* Ag2MgO4 [I41/a]: r2SCAN with independent particles and HSE06's gap, at 589 nm birefringence Δn at 589 nm for a photon energy below the direct gap 0.368, real part of the refractive index at 589 nm (provided the direct gap exceeds the photon energy) 3.18
* AlBGeO6Sr [P-3], temperature: 300: Boltzmann equation in PET-MAD, on a structure that the potential relaxed and DFT didn't coherence fraction κ_C/κ_L at 300 K (MLIP, BTE) 6.48 %, Γ_4ph/Γ_total of heat-carrying modes (300 K, BTE, ML potential) 5.1 %, phonon MFP at 50% of cumulative κ_L at 300 K from the Boltzmann transport equation with an MLIP 17.5 nm, MLIP lattice thermal conductivity in the a direction at 300 K from the phonon BTE 7.98 W/mK, bb component of the lattice thermal conductivity tensor at 300 K (BTE with MLIP force constants) 7.98 W/mK, MLIP-based BTE lattice thermal conductivity along c at 300 K 2.91 W/mK
* scandium monoboride [R-3m]: r2SCAN+rVV10 mean atomic volume 13.7 Å³ per atom
* Fe5Ir3 [Cmmm]: Meep, on r2SCAN dense-line contrast of the mask 93.6 %, mask's best-focus shift between two pitches 11.5 nm
* AsBrI6Mg2 [P-1]: HSE06 hybrid DFT magnetic moment per atom 0.00 Bohr magnetons per atom
* (112)-oriented silver(II) chloride surface [I41/amd]: r2SCAN+rVV10 (remark: perhaps lowered by a distortion) E_surf 0.27 J m-2
* Ag2Zr [P6/mmm]: r2SCAN, from the Fermi surface ⟨ħω_p⟩ 5.18 eV
* Si2O3 [R-3c]: r2SCAN meta-GGA magnetic moment per atom 0.00 Bohr magnetons per atom